DFT results

Formula & Case & Theory & Remark & Frequency of the lowest optical mode at Γ in the 24-atom cell without LO-TO splitting [cm⁻¹] & Highest Γ-point optical phonon frequency (24-atom cell, without LO-TO splitting) [cm⁻¹] \\
\hline
coherent rutile TiO2/GeO2 multilayer with periodic (101) stacking & 1 cation layers alternating with 1, no applied stress, P21/c space group & PBEsol & not checked against measurements & 28 & 794 \\